Compound  Case  Functional  Remark  Passivation reaction energy (negative if exothermic) exchanging atoms with Cl2 molecules and O2 molecules (Fermi level at mid-gap of monolayer WS2) [eV]
O dangling bond (backed by two Hf) with Cl in place of the O near the interface of amorphous HfO2 on monolayer WS2  1.4 Å from interface 2 on the amorphous HfO₂ side  r²SCAN+rVV10  one site in one model; not checked against measurements  0.05